DFT results

With MACE-MPA-0 (machine-learned potential), we obtain for CsKCuBrCl6 in I-4m2 (remark: doubtful: the cell and its end members may not have kept one structure) an excess enthalpy over a mechanical mixture of I4/mmm Cs2CuBrCl6 and I4/mmm K2CuBrCl6 of 1.314 meV/atom.